First-principles data

When a 2D sheet of AgP₂SbSe₆ (space group C2, monoclinic) (number of layers: 1) is calculated with HSE06@PBE, the ionization potential is 5.96 eV.
We ran DFT-PBEsol on a (10-10)-oriented GaSc₂N₃ surface (space group P-3m1, trigonal) (d_slab = 5.4 Å) and found that its calculated smallest valence-to-conduction band gap at the same k-point is 2.102 eV.